C7H9N2NaO6 (space group P-1) by r2SCAN+rVV10 => C11 33.9 GPa, C12 14.1 GPa, C13 13.3 GPa, C22 45.5 GPa, C23 20.8 GPa, C33 59.7 GPa
La5ScY6 (space group C2/m) by DFT-r2SCAN => Fermi-level DOS projected onto La 5d orbitals (per eV per La atom) 0.90, Fermi-level DOS projected onto La 4f orbitals (per eV per La atom) 0.11, Fermi-level DOS projected onto Y 4d orbitals (per eV per Y atom) 0.80, Fermi-level DOS projected onto Sc 3d orbitals (per eV per Sc atom) 1.03
Cs2BaUSe4 (space group P2/m) by r2SCAN+rVV10 => mean Bader atomic volume of cesium 40.2 Å^3, mean Bader atomic volume of barium 27.9 Å^3, mean Bader atomic volume of uranium 21.9 Å^3, mean Bader atomic volume of selenium 40.4 Å^3
IrP2Si3 (space group P1) by DFT-r2SCAN => C24 -40.6 GPa, C25 -25.4 GPa, C26 18.4 GPa, C34 10.9 GPa, C35 11.7 GPa, C36 -9.9 GPa
Br6LiRb2Sc (space group Fm-3m) by r2SCAN+rVV10 => energy spacing of the two uppermost valence bands 0.00 eV
CeCl7Li3 (space group Cm) by DFT-HSE06 => computed energy band gap 2.6 eV
AlAu3Cu4 (space group Immm) by DFT-r2SCAN (remark: metallic, and in good metals electrons carry most of the heat) => K/G 3.57, longitudinal acoustic velocity 4.09 km/s, v_t 1.85 km/s, mean sound speed 2.08 km/s, Debye temp. 257 K, minimum lattice thermal conductivity 0.74 W/(m K)
NiPd2Sb4 (space group C2/m) by DFT-r2SCAN => C11 170 GPa, C12 62.1 GPa, C13 58.0 GPa, C22 141 GPa, C23 76.4 GPa, C33 140 GPa
AuMn2NNi (space group P4/mmm) by DFT-r2SCAN => volume-normalised absorption cross-section of a small spherical particle in water over 400–700 nm 16 μm²/μm³, volume-normalised absorption cross-section of a small spherical particle in water over 700–1350 nm 6.3 μm²/μm³
Ru2V3W (space group P4/mmm) by DFT-r2SCAN => Fermi-level DOS including spin-orbit effects 0.73 per eV per atom, atomisation energy per atom including spin-orbit effects 5.88 eV atom⁻¹
Cs3HIF (space group P21/m) by r2SCAN+rVV10 => m_e* 1.20 m₀
SrGaSb (space group Pnma) by r2SCAN+rVV10 => DOS at E_F 0.056 per eV per atom